Computed values

Crystal  Symmetry  System  Functional  Remark  Result
regular Si-Si bond + S, near the SiO2/Si0.5Ge0.5(001) interface (Si0.5Ge0.5 strained to Si)  -  at a depth of 1.6 Å in the Si0.5Ge0.5 from interface 1  HISS  one site in one model; not checked against measurements  passivation reaction energy (negative if exothermic) exchanging atoms with orthorhombic S8 (Fermi level at mid-gap of Si0.5Ge0.5) -0.83 eV; passivation reaction energy (negative if exothermic) from H2S, releasing H2 (Fermi level at mid-gap of Si0.5Ge0.5) -0.33 eV
amorphous In-Ga-Zn-O (In:Ga:Zn = 3:1:1)  -  H atom (neighbours Zn at 1.73 Å (which has 3 O), In at 1.98 Å (5 O); nearest O at 2.72 and 2.83 Å) at an O vacancy holding one H (charge 0; as H on metal; the missing O was bonded to 2 In and 2 Zn; nearest metals Zn at 1.9 Å, In at 2.3 Å, In at 2.3 Å, Zn at 2.5 Å and Zn at 3.1 Å)  HSE06 on r2SCAN geometries  not checked against measurements; a learned potential made the glass; it may ionize in a larger cell; this form is never the stable one in HSE06  isotropic ¹H hyperfine coupling 71.3 MHz; principal ¹H hyperfine value (smallest in size) 66.9 MHz; principal ¹H hyperfine value (middle in size) 68.6 MHz; principal ¹H hyperfine value (largest in size) 78.3 MHz
InN (space group P6_3mc) doped with 8.9×10²⁰ cm⁻³ of C replacing 2.78% of the In atoms  -  neutral dopant superlattice, lattice fixed at the undoped r2SCAN value, Cs site, without SOC  r2SCAN  not checked against measurements  shift on doping of the lowest level into which the valence band edge splits -0.150 eV; spectral weight of the lowest level into which the valence band edge splits 11 %; shift on doping of the second-lowest level into which the valence band edge splits -0.072 eV; spectral weight of the second-lowest level into which the valence band edge splits 20 %; shift on doping of the third-lowest level into which the valence band edge splits 0.013 eV; spectral weight of the third-lowest level into which the valence band edge splits 43 %
adsorbate-free Cu (111) facet  -  Cl atom (in Cl2MoO; bonded to Mo, and to Cu of the surface; one of 2 alike) of the adsorbed product of the step MoO2Cl2 → MoOCl2* + O*, adsorption density 1.14 nm⁻²  RPBE ΔSCF on r2SCAN+rVV10 geometries  its lab check passed, but had no case like this; not fully relaxed in its magnetic state; the product may have lower forms  core-level Cl 2p3/2 binding energy (from the Fermi level, calibrated to one measured line) 198.82 eV
the reaction CH3CH2I* → C2H5* + I* on Ir(111) precovered with 1.9 (Cp) per nm²  -  1.61 nm² cell  r2SCAN+rVV10//rev-vdW-DF2  the same calculation in rev-vdW-DF2 missed its lab check on clean surfaces' barriers; the layer has a lower arrangement that the search missed; the clean surface's cell may differ in width; further bonds break past the saddle  energy of the transition state less that on the clean surface, both relative to the gas 0.35 eV
amorphous In-Ga-Zn-O (In:Ga:Zn = 2:1:2)  -  O atom (neighbours Zn at 1.95 Å (which has 4 O), Zn at 2.00 Å (4 O), Zn at 2.03 Å (5 O), In at 2.10 Å (5 O)), sample 5, generated by quenching, no defect introduced, smeared by 1 eV, energy axis anchored to the peak position measured for ZnO  LAK with a full core hole on r2SCAN geometries  such values missed their lab check; a learned potential made the glass  onset of the O K-edge absorption (where the cross-section reaches 0.25 Mb) 532.00 eV; centroid of the O K-edge absorption (over 528 to 548 eV) 538.63 eV; peak energy of the O K-edge absorption (1st of 2 peaks) 534.6 eV; peak energy of the O K-edge absorption (2nd of 2 peaks) 539.5 eV
Cu on Si's site near the interface of pseudomorphic Si0.75Ge0.25 on Si(001)  -  2.0 Å from interface 1 on the Si0.75Ge0.25 side, site with 4 Si neighbors  r2SCAN  one site in one model  effective correlation energy U (charge -1) 0.44 eV
SiH3CH3* ⟶ SiH2CH3* + H* on a 20.2 nm⁻² Rh-precovered, Si-terminated RhSi(011) surface (MnP type, b < a < c)  -  supercell area of 1.58 nm²  harmonic transition-state theory on r2SCAN+rVV10//rev-vdW-DF2  the same calculation in rev-vdW-DF2 missed its lab check on clean surfaces' barriers; the saddle has no imaginary mode on a rigid slab; the saddle is mainly another motion than the bond's breaking; further bonds break past the saddle  log10 of the backward rate constant in s⁻¹ (300 °C, per site at unit coverages) -7.6; log10 of the reaction probability per collision from the gas (300 °C) 0.0
amorphous In-Zn oxide (In:Zn = 1:1)  -  O atom (bonded to 1 In and 3 Zn; 3.55 Å from the defect) at interstitial H (charge -1; as H on metal; nearest metals In at 1.8 Å, In at 1.9 Å, Zn at 2.9 Å, Zn at 3.0 Å and Zn at 3.2 Å)  HSE06 on r2SCAN geometries  such values missed their lab check; a learned potential made the glass; usually not the lowest form at this charge  quadrupole coupling C_Q of ¹⁷O 2.99 MHz
HfZrO4 (HZO)  #7  Fe_{Hf} defect, spin magnetic moments of 4 and 5 μB in charge states +2 and +1, respectively, metastable in charge state +2  r2SCAN  the same atoms are lower as another defect; may be a broken-symmetry spin state; the spin is unsure; the host itself traps this carrier about as well; this method missed its lab check  transition level above valence band (+2/+1) 0.49 eV; transition level below conduction band (+2/+1) 3.98 eV
Si (silicon)  -  Au_{Si}-Cr_{i} associate, charge 0, spin 3/2, about C3v symmetry, nucleus: Si with 4 Si at 2.36 Å, 6.07 Å from the atom with the most spin, mean of 6 alike  DD-PBE0 on HSE06 geometries  may be spin-contaminated; sensitive to the k-mesh; the isotropic part lacks core polarization  isotropic ²⁹Si hyperfine coupling a 5.03 MHz; axial ²⁹Si hyperfine coupling b (A∥ = a + 2b) 0.89 MHz
the reaction Rh(EtCp)(cod)* → Rh(cyclo[C(CHCH3)CHCHCHCH])(cod)* + H* on Rh(211) precovered with 7.9 NH per nm²  -  1.78 nm² cell, cod: 1,5-cyclooctadiene  harmonic transition-state theory on r2SCAN+rVV10//rev-vdW-DF2  the same calculation in rev-vdW-DF2 missed its lab check on clean surfaces' barriers; the slab's lower magnetic state isn't used; may be too fast, as any rise to the separated fragments isn't counted  log10 of the forward rate constant in s⁻¹ (200 °C) 5.6; log10 of the forward rate constant in s⁻¹ (300 °C) 6.8; log10 of the forward rate constant in s⁻¹ (400 °C) 7.7